{"formula": "CuYTe₂", "sg": "R3m, #160", "xc": "r2SCAN", "harmonic mean of the directional hole effective masses [m₀]": 0.339}
{"formula": "Rb₂SrCd₂S₄", "sg": "C2/m, #12", "xc": "r2SCAN", "remark": "doubtful", "harmonic mean of the directional hole effective masses [m₀]": 1.172}
{"formula": "RbLiTeI₆", "sg": "P312, #149", "xc": "PBEsol+D3", "remark": "doubtful: it relaxed to a cell whose proportions differ from the given one's by over 8%", "harmonic mean of the directional hole effective masses [m₀]": 3.107, "Hill shear modulus [GPa]": 2.97, "isotropic Young's modulus in the Voigt–Reuss–Hill (VRH) scheme [GPa]": 8.36, "elastic tensor component C11 [GPa]": 24.64, "elastic tensor component C12 [GPa]": 15.88}
{"formula": "GeSn2Se2Te", "sg": "P3m1", "xc": "rev-vdW-DF2", "harmonic mean of the directional hole effective masses [m₀]": 0.224}
{"formula": "MgHg₂ZnS₄", "sg": "P3m1, #156", "xc": "PBEsol", "harmonic mean of the directional hole effective masses [m₀]": 0.213, "Hill shear modulus [GPa]": 18.54, "isotropic Young's modulus in the Voigt–Reuss–Hill (VRH) scheme [GPa]": 50.58, "elastic tensor component C11 [GPa]": 85.39, "elastic tensor component C12 [GPa]": 50.77}
{"formula": "MoIn₂SbO₈", "sg": "Cmmm, #65", "xc": "HSE06", "remark": "not the ground state", "harmonic mean of the directional hole effective masses [m₀]": 0.995, "largest atomic spin magnetic moment [μB]": 0.599}
{"formula": "Cs₄K₂Rb₂Se₃S", "sg": "Fmm2, #42", "xc": "PBEsol", "remark": "doubtful", "harmonic mean of the directional hole effective masses [m₀]": 2.048}
{"formula": "SrCu₂Se₂", "sg": "I4/mmm, #139", "xc": "r2SCAN", "remark": "doubtful", "harmonic mean of the directional hole effective masses [m₀]": 1.436}
{"formula": "CaMg₃AsSe₂Cl", "sg": "Immm, #71", "xc": "PBEsol", "harmonic mean of the directional hole effective masses [m₀]": 0.525, "Hill shear modulus [GPa]": 32.32, "isotropic Young's modulus in the Voigt–Reuss–Hill (VRH) scheme [GPa]": 79.98, "highest zone-center phonon frequency of the computed cell [cm⁻¹]": 275.6, "energy of mixing ΔE_mix (reference states: Ca₄AsSe₂Cl and Mg₄AsSe₂Cl, both in space group I4/mmm) [meV per atom]": 22.88, "νH": 0.237}
{"formula": "Be₂Cl₃I", "sg": "Cm, #8", "xc": "r²SCAN+D3(BJ)", "remark": "doubtful", "harmonic mean of the directional hole effective masses [m₀]": 3.963}
{"formula": "Al₄P₃N", "sg": "P4̄3m, #215", "xc": "AK13", "harmonic mean of the directional hole effective masses [m₀]": 0.532}
{"formula": "Fr₄ZnP₂", "sg": "R3̄m, #166", "xc": "r2SCAN", "harmonic mean of the directional hole effective masses [m₀]": 1.052}